DFT results

compound, system, method, remark, thermodynamically stable charge state with the Fermi level at the Si valence band maximum [e], charge state of lowest formation energy at the Si conduction band minimum [e]
interstitial hydrogen near the interface between SiO2 and Si(111), "0.8 Å into the Si from interface 1, bonded to 2 Si at charge +1, bonded to 1 Si at charge -1", TASK, one site in one model; shallow levels aren't counted; its depth differs with its charge, 1, -1